Calculated properties

Crystal & Symmetry & System & Functional & Remark & Result \\
\hline
a 2-atom Ir cluster on Si(110), with one H on each top Si atom & - & lowest form found, including any reaction with the surface & rev-vdW-DF2 & the same calculation in r2SCAN+rVV10 missed its lab check; it reacts with the surface, and a lower structure may well be missing & energy per atom to break the cluster up completely into isolated adatoms on the surface 0.77 eV; energy per atom relative to the bulk metal 1.33 eV; average energy per atom needed to remove all atoms of the cluster from the surface to vacuum as free atoms 6.38 eV \\
heavily doped InAs (F-43m) with 3.7% substitution of In by Zn ([Zn] = 6.6×10²⁰ cm⁻³) & - & periodic array of neutral dopants, at the undoped r2SCAN+rVV10 lattice, site symmetry -43m & DFT-r2SCAN & not checked against measurements & mean NN distance d_NN of Zn 2.484 Å; displacement of the Zn atom from its ideal lattice site 0.00 Å; ⟨d_NN⟩ of the replaced atom in the pure host 2.634 Å \\
AlH3(N(CH3)3)(ads) → AlH2(N(CH3)3)(ads) + H(ads) on Co(0001) & - & - & harmonic transition-state theory on optB88-vdW//rev-vdW-DF2 & the same calculation in rev-vdW-DF2 missed its lab check on barriers; it probably has a faster way to split & log10 of the reverse rate coefficient in s⁻¹ per surface site at 300 °C, for unit coverages of the reacting species 12.1; log10 of the probability of reaction per surface impingement from the gas at 300 °C 0.0 \\
gas-phase dissociation Zr(CH2tBu)Cl3 → ZrCl3 + CH2tBu & - & - & r2SCAN-D4//ωB97X-D3(BJ) & not checked against measurements & bond dissociation energy D_0 2.72 eV \\
reaction cyclo[CH(SiCl)CHCHCHCH]* → cyclo[CH(Si)CHCHCHCH]* + Cl* on Si-terminated TaSi2(10-12) & - & - & RPBE//rev-vdW-DF2 & - & barrier height from the adsorbed reactant to the transition state 0.41 eV \\
gaseous Sc(OSiMe3)3 & - & - & PBE0-D3(BJ) & - & dipole moment of the molecule, μ 0.21 D; HOMO level -7.65 eV; computed HOMO/LUMO gap, ΔE_H-L 5.98 eV; vibrational zero-point energy 905.1 kJ/mol; standard molar entropy at 298 K 808 J/(mol K); harmonic vibrational frequency of the most intense IR band 969 cm-1 \\
ring-closed C(CH2CH3)(SiI)CHCHCHCH adsorbed on the silicon-terminated (111) face of NiSi2 & - & - & r2SCAN+rVV10//rev-vdW-DF2 & the same calculation in rev-vdW-DF2 missed its lab check & formation energy w.r.t. CH4(g) + SiH4(g) + HI(g) + H2(g) 5.71 eV \\
P21/c ZrO2 co-doped with 6.25% Nb on the cation sublattice and 3.12% N on the anion sublattice & - & stress-free, one quasi-random Zr30Nb2O62N2 cell & DFT-r2SCAN & not checked against measurements & average high-frequency dielectric constant ε_∞ 5.06 \\
Br atom transfer from adsorbed TiBr2 to the Si-terminated C54-TiSi2(111) surface, leaving TiBr* & - & - & harmonic transition-state theory on rev-vdW-DF2 & this method missed its lab check on barriers & log₁₀ of the forward rate constant k_f (s⁻¹) at 200 °C 8.8; log₁₀ of the forward rate constant k_f (s⁻¹) at 300 °C 9.4; log₁₀ of the forward rate constant k_f (s⁻¹) at 400 °C 9.8; log10 of the reverse rate coefficient in s⁻¹ per surface site at 300 °C, for unit coverages of the reacting species 10.9 \\
gas-phase reaction Ti(OtBu)4 + H2O → Ti(OH)(OtBu)3 + tBuOH & - & - & ωB97M(2)//PBE0-D3(BJ) & not checked against measurements; the barrier from the reactants' complex may be much higher & one-step activation enthalpy at 298 K relative to the separated reactants 23.1 kJ/mol \\
a shorted capacitor of tetragonal (P4mm) PbTiO3 (001) between VN(001) electrodes & - & 17 cation planes thick, ending in TiO2, rock-salt VN strained to fit the film, abrupt single-domain model & r2SCAN+rVV10 & not checked against measurements; the electrode is strained by up to 5.3%; carriers spilled into the film in r2SCAN+rVV10, so barriers and fields reflect a pinned band edge, not the interface & film-center-to-bulk ratio of out-of-plane polarization 86 % \\
Mo3Si & Pm-3n & F trapped at a vacancy of Mo, F next to 3 Mo and 3 Si, including the vacancy's formation, F taken from HF with release of H2, removed Mo referred to the pure element & RPBE on rescaled r2SCAN geometries & not checked against measurements & solution energy E_sol excluding zero-point energy 3.92 eV; solution energy with zero-point vibrational energy (ZPVE) evaluated at the r2SCAN level 3.86 eV \\
short-circuited Pt/PbTiO3/Pt heterostructure (tetragonal P4mm film, all layers (001)-oriented) & - & 17 cation planes thick, ending in PbO, fcc Pt strained to fit the film, abrupt single-domain model, with Sr in place of all the outermost cations at its top interface, at the top electrode & PBEsol on r2SCAN+rVV10 geometries & the same calculation in r2SCAN+rVV10 missed its lab check; carriers spilled into the film in r2SCAN+rVV10, so barriers and fields reflect a pinned band edge, not the interface; includes any change in the interface's bonding & change in electron barrier height on polarisation reversal (pointing away from the electrode minus towards it) 1.63 eV \\
wurtzite GaN with Li on 2.08% of the cation sites and Zr on 4.17% of the cation sites & - & stress-free, one quasi-random Ga45Zr2LiN48 cell, lowest unconstrained path found for polarization reversal in 48 formula units & r2SCAN+rVV10 & - & cell volume per cation at the saddle point 23.49 Å³; c/a ratio at the saddle point 1.639; computed band-gap energy (at the transition state) 1.9 eV \\
a (001) superlattice of perovskite SrTiO3 and CaTiO3 & - & 1 and 1 cation planes in turn, stress-free, space group Pmc21 & HSE06 on r2SCAN+rVV10 geometries & not checked against measurements & computed band-gap energy 3.9 eV \\
NiAl (CsCl type) fault set up as an APB on (2 3 1) with shift vector 1/2[1 -1 1] and ending at a shift close to [0.35 -0.38 0.46] & - & - & RPBE & not checked against measurements; it slid to another displacement vector as it relaxed & antiphase boundary (APB) energy 0.654 J m-2 \\